DFT results

MoRh (space group P4/mmm) / DFT-r2SCAN / D_calc 11.40 g/cc / average distance from each atom to its closest neighbor 2.728 Å / a-axis lattice constant 2.728 Å / c-axis lattice parameter 3.893 Å / avg. NN distance at the Rh site (12 neighbors) 2.736 Å
orthorhombic Sc₂SnN₃ (space group Immm, no. 71) / DFT-HSE06 / cell volume per atom 12.2 A^3/atom